Calculated properties

Compound	Symmetry	Case	Method	MLIP migration energy for three-dimensional vacancy-mediated F diffusion [eV]
cubic barium niobium fluoride BaNbF₇	#205	ion: F, by: vacancy, directions: 3	a learned potential (on structures that it relaxed and DFT didn't)	0.94
monoclinic strontium cobalt fluoride SrCo₂F₆	#8	ion: F, by: vacancy, directions: 3	a learned potential (on structures that it relaxed and DFT didn't)	0.58